CuInP2S6-type CuLaP2S6 monolayer, P↓, relaxed from a polar initial configuration by DFT (r2SCAN) (remark: the same calculation in r2SCAN+rVV10 missed its lab check; another form is lower than the polar one) -> height of the mobile cation above the layer's middle 1.332 Å
CuInP2S6-type AgSbP2S6 monolayer, optimized from a polar starting geometry by DFT (r2SCAN) (remark: the same calculation in r2SCAN+rVV10 missed its lab check; it has no polar well) -> height of the mobile cation above the layer's middle 0.003 Å